Computed values

Cu2ZnSiSe3S [Cm] / DFT (r2SCAN) (remark: signs depend on the cell's orientation) / piezo constant e31 0.04 C/m² / piezo constant e32 0.06 C/m² / piezo constant e33 0.07 C/m² / piezo constant e35 0.00 C/m²
ScAsO3 [R3m] / DFT (r2SCAN) (remark: signs depend on the cell's orientation) / piezo constant e15 -0.64 C/m² / piezo constant e22 0.43 C/m² / piezo constant e31 -0.48 C/m² / piezo constant e33 -0.31 C/m²
GaAl3As4 [P-43m] / DFT (r2SCAN) (remark: signs depend on the cell's orientation) / piezo constant e14 -0.11 C/m²
Na3BeAlSi2O8 [P2_12_12] / DFT (r2SCAN) (remark: signs depend on the cell's orientation) / piezo constant e14 -0.07 C/m² / piezo constant e25 0.05 C/m² / piezo constant e36 -0.03 C/m²
LiMnBO3 (lithium manganese borate) [P-6] / r2SCAN+U and HSE06 (remark: signs depend on the cell's orientation) / piezo constant e11 0.01 C/m² / piezo constant e22 0.43 C/m²
Cu2MnSiTe4 [I-42m] / r2SCAN+rVV10 and PBEsol+U (remark: signs depend on the cell's orientation) / piezo constant e14 0.05 C/m² / piezo constant e36 0.03 C/m²
Pb4Zr3TiO12 (PZT 75/25) [P1] / DFT (r2SCAN) (remark: signs depend on the cell's orientation) / piezo constant e11 1.25 C/m² / piezo constant e12 -0.09 C/m² / piezo constant e13 -0.27 C/m² / piezo constant e14 0.83 C/m² / piezo constant e15 -5.77 C/m² / piezo constant e16 5.88 C/m²
La3WO6(BO3) [P6_3] / DFT (r2SCAN) (remark: signs depend on the cell's orientation) / piezo constant e14 -0.14 C/m² / piezo constant e15 0.46 C/m² / piezo constant e31 1.80 C/m² / piezo constant e33 2.93 C/m²
ZnGaAlTe3Se [P1] / r2SCAN+rVV10 and r2SCAN (remark: signs depend on the cell's orientation) / piezo constant e21 0.00 C/m² / piezo constant e22 0.03 C/m² / piezo constant e23 0.02 C/m² / piezo constant e24 0.00 C/m² / piezo constant e25 -0.05 C/m² / piezo constant e26 -0.01 C/m²
C8H8Cl2CoN4 [I4_122] / r2SCAN+rVV10 and HSE06 (remark: signs depend on the cell's orientation) / piezo constant e14 0.04 C/m²
WZ aluminum arsenide / DFT (r2SCAN) (remark: signs depend on the cell's orientation) / piezo constant e15 -0.01 C/m² / piezo constant e31 -0.01 C/m² / piezo constant e33 -0.01 C/m²
V4O7F5 [P1] / r2SCAN+U and HSE06 (remark: signs depend on the cell's orientation) / piezo constant e31 -0.59 C/m² / piezo constant e32 -0.52 C/m² / piezo constant e33 -0.76 C/m² / piezo constant e34 -0.19 C/m² / piezo constant e35 0.48 C/m² / piezo constant e36 0.01 C/m²
Ti2V2O7 [P1] / r2SCAN+U and HSE06 (remark: signs depend on the cell's orientation) / piezo constant e31 0.31 C/m² / piezo constant e32 0.43 C/m² / piezo constant e33 0.45 C/m² / piezo constant e34 0.10 C/m² / piezo constant e35 -0.11 C/m² / piezo constant e36 -0.11 C/m²
BeSO4 [I-4] / DFT (r2SCAN) (remark: signs depend on the cell's orientation) / piezo constant e14 0.03 C/m² / piezo constant e15 0.00 C/m² / piezo constant e31 -0.09 C/m² / piezo constant e36 0.21 C/m²
AgCd2AlS4 [I-42m] / DFT (r2SCAN) (remark: signs depend on the cell's orientation) / piezo constant e14 -0.36 C/m² / piezo constant e36 -0.23 C/m²
Ca2GeB2O7 [P-42_1m] / DFT (r2SCAN) (remark: signs depend on the cell's orientation) / piezo constant e14 -0.06 C/m² / piezo constant e36 -0.03 C/m²